Formula	Symmetry	Theory	Result
Ir6Pb5Ge	R32	r2SCAN	DOS near E_F (about ±0.4 eV) 0.441 states/eV per atom; maximum phonon frequency at Γ (simulation cell) 208.3 cm^-1; formation energy referenced to the P63/mmc phases of IrPb and IrGe 6.087 meV/atom
C₃HfN₃Zr₅	#156	r2SCAN+SOC	ΔE_f -1.38 eV/atom